We ran HSE06 on caesium hydroxide (Cmc2₁) and found that its calculated bandgap is 5.5 eV. We ran r²SCAN on LuYMn₂Co₈ (P6/mmm) and found that its calculated bandgap is 0.0 eV.